{"formula": "gas-phase electron-impact dissociative ionization e + AsFBr → AsBr⁺ + F + 2e", "xc": "B2GP-PLYP-D3(BJ)//ωB97X-D3(BJ)", "remark": "not checked against measurements", "thermodynamic threshold (T = 0 K) [eV]": 12.97}
{"formula": "AlHF* → AlF* + H* on W(110)", "xc": "RPBE//rev-vdW-DF2", "remark": "this method puts whole depositions too far uphill", "reaction energy with each species adsorbed separately [eV]": -0.16}
{"formula": "Cl-terminated m-HfO₂(1̄11) (9.2 Cl nm⁻²)", "case": "reaction HfI3* + Cl* + HI(g) → HfI4* + HCl(g) at a top Hf atom (originally bonded to 4 O and 3 Cl), cell area 1.31 nm²", "xc": "RPBE//r²SCAN+rVV10", "remark": "not checked against measurements; includes the strain of a crowded layer; may include a rearrangement of the surface", "reaction energy of the ligand's uptake [eV]": 0.19}
{"formula": "(0001)-oriented α-quartz SiO₂ with 2 Cl in place of each of 1.4 O atoms per nm² of its originally bare, siloxane-bridged surface", "case": "cell area 1.44 nm²", "xc": "r²SCAN+rVV10", "remark": "a rebuilt layer, which a real surface needn't reach; from a provisional projection", "mean ICOHP of the intact Si–O back bonds before modification, for surface Si bonded to 1 Cl of the added atoms [eV]": -9.12, "mean ICOHP of the intact Si–O back bonds after modification, for surface Si bonded to 1 added Cl [eV]": -8.97}
{"formula": "bare Cu(111) slab", "case": "reaction RuO4 → RuO3* + O* at a full inhibitor layer of 1,3-dimethylimidazol-2-ylidene (bound by IMe → C5H7N2* + ½ H2; 3.4 per nm²), 1.48 nm² supercell, gas pressure 10 Pa", "xc": "transition-state theory on r²SCAN+rVV10", "remark": "not checked against measurements; the inhibitors move aside, over an unknown barrier; the product can fall back, so it assumes a further step that takes 1 s; with estimated vibrations", "log10 of the net turnover frequency in s⁻¹ at 150 °C, neglecting competing reactions": -2.1, "log10 of the net turnover frequency in s⁻¹ at 250 °C, neglecting competing reactions": -1.6, "log10 of the net turnover frequency in s⁻¹ at 350 °C, neglecting competing reactions": -1.2}
{"formula": "the reaction O2* → 2 O* on Ru(0001) precovered with 1.9 (EtCp) per nm²", "case": "1.59 nm² cell", "xc": "r²SCAN+rVV10//rev-vdW-DF2", "remark": "the same calculation in rev-vdW-DF2 missed its lab check on clean surfaces' barriers; an adsorbed state may be short-lived; no saddle, as the path falls straight to the products", "maximum energy along the proposed reaction path, relative to the adsorbed reactant [eV]": 0.03}
{"formula": "AlN(10-10), with one NH2 on each top Al and one H on each top N", "case": "band of the antisymmetric N-H stretch of weakly hydrogen-bonded NH2 bonded to Al (3 modes per cell) at the reacting site before the step N-H* + Hf(NEtMe)4 → N-Hf(NEtMe)3* + HNEtMe, 0.9 nm² cell", "xc": "rev-vdW-DF2", "intensity-weighted ⟨ν̃_harm⟩ [cm⁻¹]": 3444}
{"formula": "the reaction Al(CH3)3* → Al(CH3)2* + CH3* on Al-terminated θ-CuAl2(001)", "xc": "r²SCAN+rVV10//rev-vdW-DF2", "remark": "this method puts whole depositions too far uphill", "reaction energy with each species adsorbed separately [eV]": -0.05}
{"formula": "PF₃ on the (211) surface of rhodium", "xc": "rev-vdW-DF2", "ΔZPE_ads [eV]": 0.05, "Bader charge on the adsorbate (net) [e]": 0.04, "ΔΦ upon adsorption (1 adsorbate per 1.07 nm²) [eV]": 0.27, "highest unscaled harmonic adsorbate frequency ω_max [cm⁻¹]": 823}
{"formula": "amorphous In-Ga-Zn-O (In:Ga:Zn = 2:2:1)", "case": "O atom (bonded to 3 In and 1 Ga; 2.94 Å from the defect) at interstitial H (charge -1; as a hydroxyl; nearest metals In at 2.6 Å, In at 2.8 Å, In at 2.9 Å, Ga at 3.0 Å and In at 3.1 Å)", "xc": "r²SCAN", "remark": "such values missed their lab check; a learned potential made the glass; the structure isn't a minimum in HSE06; metals trap two of the electrons, and in HSE06 such forms are almost never as stable as charge +1; includes a lasting rearrangement of the glass", "¹⁷O quadrupolar coupling constant C_Q [MHz]": 1.54, "EFG asymmetry parameter η": 0.67}
{"formula": "gaseous RuCl(CO)3", "xc": "ωB97X-D3(BJ)", "dipole moment μ [D]": 3.33}
{"formula": "SiO₂ on (111) silicon", "case": "O atom (bonded to 2 Si at 1.59 to 1.78 Å with an angle of 120°; 2.3 Å from the defect's centre; 5.8 Å into the amorphous SiO2 from the interface) at interstitial H (charge -1; 6.0 Å into the amorphous SiO2 from the interface) in a stack", "xc": "HSE", "remark": "one small model of the interface", "IAO atomic charge of oxygen in the electronic ground state [e]": -0.94}